Simulation summary

atomic C adsorbed on Ni-terminated δ-Ni2Si(100) (axes b < a < c) precovered with 5.7 CO per nm², A = 1.05 nm²; rev-vdW-DF2; shortest adsorbate-to-substrate C–Ni bond distance 1.81 Å; shortest adsorbate-to-substrate C–Si bond distance 1.90 Å